InTaO<sub>3</sub> in R-3, No. 148 by r2SCAN+rVV10 → electron density-of-states effective mass 3.84 m_0, electron effective mass in the lightest direction 0.78 m_0, electron effective mass in the heaviest direction 2.75 m_0, vertical energy gap from the conduction band edge to the next band up 0.57 eV, hole DOS mass 0.44 m_0, lowest hole effective mass in any crystal direction 0.34 m_0
PaO(IO<sub>4</sub>) in Pna2<sub>1</sub>, No. 33 by r²SCAN → cell volume per atom 13.8 Å3/atom
Ge<sub>2</sub>Sb<sub>2</sub>TeSe<sub>2</sub>S<sub>2</sub> in P-3m1, No. 164 by optB86b-vdW → cell volume per atom 24.9 Å3/atom
LiYSe<sub>2</sub> in Cm, No. 8 by r2SCAN+rVV10 → magnetization M 0.00 μB/atom